Simulation summary

1. thermal (plasma-free) ALD of Ru on Ru(0001), Ru(chd)(CO)3 + HCOOH chemistry, doses: 10 Pa for 2 s then 100 Pa for 10 s, with 5 s purges, chd: 1,3-cyclohexadiene: a mean-field microkinetic model on RPBE//rev-vdW-DF2 (worse than guessing on published processes) (remark: this model missed its lab check; the model has no sink for the precursor's carbon, so any that stays limits growth; unlimited, CVD-like growth from an endless supply of gas) net areal density of Ru atoms added per cycle at 100 °C 0.79 atoms/nm², net areal density of Ru atoms added per cycle at 200 °C 150 atoms/nm², net areal density of Ru atoms added per cycle at 300 °C 2900 atoms/nm², net areal density of Ru atoms added per cycle at 400 °C 16000 atoms/nm²